First-principles data

## elementary step HfHNCl* → HfHN* + Cl* at the Hf/N-terminated (100) surface of HfN
RPBE//rev-vdW-DF2 results
remark: this method puts whole depositions too far uphill; the program warned about an electronic state
ΔE_rxn (species adsorbed separately): 0.44 eV

## o-HfO2 (space group Pca21), Al_{Hf}-H_{i} complex, lowest formation energy configuration for each q
HSE06 results
remark: not checked against measurements
(0/-2) defect level above the top of the valence band: 4.47 eV
pressure derivative of the (0/-2) level position above the valence-band maximum: 8 meV/GPa
pressure coefficient of the energy separation from the (0/-2) level up to the CBM: 1 meV/GPa

## diamond cubic Si, Se_{Si}-V_{Si} complex, charge -1, spin 1/2, about Cs symmetry, nucleus: Si with 3 Si at 2.36 to 2.43 Å, with the most spin, mean of 2 alike
r2SCAN on HSE06 geometries results
remark: sensitive to the k-mesh; the isotropic part lacks core polarization
isotropic ²⁹Si hyperfine parameter A_iso: -486 MHz
axial spin-dipolar term b of the ²⁹Si A-tensor (A∥ = a_iso + 2b): -20.4 MHz

## a-Al2O3 with an OH site density of 7.2 sites/nm², reaction CoCp(CO)2 → Co(C5H5)(CO)* + CO (CoCp(CO)2 = dicarbonyl(cyclopentadienyl)cobalt), supercell area of 1.11 nm²
ωB97M-V//r2SCAN+rVV10 results
remark: r2SCAN+rVV10 missed its lab check on barriers; its electronic state is in doubt; one patch of a glass that a learned potential made; the slab has a lower form
ΔE_TS (vs. separated reactants): 0.40 eV

## surface step SiH4* + Cl* → SiH3* + HCl* on the (110) face of molybdenum
rev-vdW-DF2 results
remark: not checked against measurements
ΔE_rxn (species adsorbed separately): 2.12 eV

## methylated amorphous SiO2 (a model of SiOCH), with 2.8 Si-CH3 and 1.4 OH per nm², carrying the product of O-H* + RuCp2 → O-Ru(C5H5)* + CpH, reaction Ru(C5H5)* + H2 → RuH* + CpH, 10 Pa gas pressure, 1.45 nm² cell
transition-state theory on r2SCAN+rVV10 results
remark: not checked against measurements; one patch of a glass that a learned potential made; the slab may have a lower form; with estimated vibrations
Arrhenius desorption energy E_des of the gaseous product, T = 250 °C: 2.90 eV
base-10 logarithm of the Arrhenius A factor for release of the gaseous product from the surface, in s⁻¹, at 250 °C: 18.5
common logarithm of k_des in s⁻¹ for the volatile product at 250 °C: -9.5

## clean TiN(100) slab, O atom (bonded to C and Si, and to Ti of the surface) of intact adsorbed SiMe3(OEt), θ = 0.86 nm⁻²
RPBE ΔSCF on r2SCAN+rVV10 geometries results
remark: not checked against measurements; the hole is probably overscreened in this small cell
core-level O 1s binding-energy shift (relative to O bonded to C and Si in gaseous SiMe3(OEt), after adding the adsorbate-free surface's work function): -0.75 eV

## ZnGaInO4 (space group P2/m), W_{In}-V_{In} complex, Ga and Zn ordered in rows, charge +1, spin 1/2, on the In site with 6 O at a mean 2.19 Å and the In site with 6 O at a mean 2.19 Å, about C1 symmetry, nucleus: O with 1 Zn at 2.02 Å and 2 In at 2.22 to 2.23 Å, with the most spin
HSE06 results
¹⁷O principal hyperfine coupling constant (smallest in magnitude): 82.3 MHz
¹⁷O principal hyperfine coupling constant (middle by magnitude): 83.3 MHz
¹⁷O A-tensor eigenvalue of largest magnitude: -317 MHz
core correction A_1c to the ¹⁷O Fermi-contact hyperfine coupling: 115 MHz

## N-decorated O vacancy near the interface of amorphous Al2O3 on amorphous SiO2, d_int = 0.6 Å (in a-Al2O3, from interface #1)
HSE06 results
remark: one site in one model; this method missed its lab check
a_iso (14N, atom with the most spin, q = 0): 22.0 MHz

## reaction 1/2 [RuF5]2(g) + 5/4 CH3OH(g) → Ru(s) + 5/4 CO(g) + 5 HF(g)
r2SCAN+rVV10//rev-vdW-DF2 results
remark: this method missed its lab check, putting depositions too far uphill
ZPE-uncorrected reaction energy (electronic energies only): -0.72 eV
Gibbs free energy change at 200 °C for gaseous reactants and products each at 1 bar: -3.98 eV
Gibbs free energy change at 300 °C for gaseous reactants and products each at 1 bar: -4.60 eV
Gibbs free energy change at 400 °C for gaseous reactants and products each at 1 bar: -5.22 eV

## bare (10-10) face of hexagonal wurtzite ZnO, ligand transfer O* + SO2Cl2 → O-SO2Cl* + Cl*, which hands Cl to a top Zn atom (originally bonded to 3 O), cell area 1.34 nm²
r2SCAN+rVV10 results
remark: not checked against measurements
barrier height measured from the adsorbed state: 0.43 eV
apparent activation barrier relative to the separated reactants: -0.38 eV
reverse reaction barrier: 2.74 eV
overall activation energy, taken as the largest climb from any state to a later one: 0.43 eV

## the reaction AlCpCl* → Al(Cp)* + Cl* on Al/Rh-terminated RhAl(110)
rev-vdW-DF2 results
remark: this method missed its lab check
E_a from the adsorbed reactant: 0.66 eV

## adlayer of iPr-dad on Ni(111), 1.32 nm² cell, iPr-dad: 1,4-diisopropyl-1,4-diazabutadiene
rev-vdW-DF2 results
WF at 0.8 per nm²: 4.22 eV
average net Bader charge on each adsorbate at 0.8 nm^-2: -0.63 e
WF at 1.5 per nm²: 3.73 eV
average net Bader charge on each adsorbate at 1.5 nm^-2: -0.72 e
WF at 2.3 per nm²: 3.28 eV
average net Bader charge on each adsorbate at 2.3 nm^-2: -0.76 e

## reaction Zr(OH)(g) + e⁻ → Zr⁺(g) + OH(g) + 2e⁻
r2SCAN-D4//ωB97X-D3(BJ) results
remark: not checked against measurements; an atom's spin-orbit lowering may be too small
0 K thermochemical threshold energy: 11.54 eV

## gas-phase reaction WOBr2 → WOBr + Br
rev-vdW-DF2//PBE0-D3(BJ) results
remark: not checked against measurements; a ground state's spin is unsure
molar enthalpy of reaction at 298 K: 396.8 kJ/mol

## amorphous In-Ga-Zn-O (In:Ga:Zn = 3:1:2), O atom (neighbours Ga at 1.78 Å (which has 3 O), Zn at 2.00 Å (4 O), In at 2.11 Å (5 O); 2.96 Å from the defect) at an O vacancy (charge +1; the missing O was bonded to 1 In, 1 Ga and 2 Zn; nearest metals Ga at 1.9 Å, Zn at 2.0 Å, Zn at 2.4 Å, In at 2.6 Å and In at 3.4 Å)
HSE06 on r2SCAN geometries results
remark: not checked against measurements; a learned potential made the glass; this form is never the stable one in HSE06
¹⁷O isotropic hfcc: -52.3 MHz
principal ¹⁷O hyperfine coupling constant of smallest magnitude: -36.7 MHz
principal ¹⁷O hyperfine coupling constant of intermediate magnitude: -37.5 MHz
¹⁷O hyperfine coupling A_zz (largest-magnitude principal value): -82.8 MHz

## wurtzite AlN, C_{N}-V_{N} complex, charge +3, spin 1/2, about Cs symmetry, nucleus: N with 4 Al at 1.81 to 1.92 Å, 3.05 Å from the atom with the most spin, mean of 2 alike
HSE06 results
isotropic hyperfine parameter A_iso of ¹⁴N: 0.80 MHz
dipolar hyperfine coupling T of ¹⁴N (A∥ = A_iso + 2T): 0.83 MHz
quadrupolar coupling constant C_Q for nitrogen-14: -0.39 MHz
electric field gradient asymmetry parameter: 0.79
net spin within the atom's Voronoi cell: 0.012 electrons
N_p↑ − N_p↓ in the atom's PAW sphere: 0.009 electrons

## pristine (010) facet of Pnma NiSi (smallest lattice constant b), Cl atom (bonded to Mo) of intact adsorbed MoOCl4, θ = 0.89 nm⁻²
r2SCAN on r2SCAN+rVV10 geometries results
remark: the thin slab distorts; the surface is metastable, as it has a lower form; at best metastable, as a reacted form is lower; a charge-transfer final state, so the main line may lie higher
q_Bader(Cl) with the core hole (hole charge included): 0.03 e
increase in the adsorbate's Bader electron population with the core hole (an overestimate of the charge transfer): 0.84

## amorphous In-Ga-Zn-O (In:Ga:Zn = 1:2:1), O atom (bonded to 3 Ga; 3.54 Å from the defect) at an O vacancy holding one H (charge -1; as H on metal; the missing O was bonded to 2 In and 1 Ga; nearest metals Ga at 1.6 Å, In at 1.9 Å, In at 2.3 Å, In at 3.2 Å and Zn at 3.3 Å)
r2SCAN results
remark: such values missed their lab check; a learned potential made the glass; metals trap two of the electrons, and in HSE06 such forms are almost never as stable as charge +1
¹⁷O quadrupolar coupling constant C_Q: 5.58 MHz
quadrupolar asymmetry parameter η_Q: 0.25

## SiCl4* → SiCl3* + Cl* on Cu(111)
optB88-vdW//rev-vdW-DF2 results
remark: not checked against measurements
ΔE_rxn (species adsorbed separately): -0.62 eV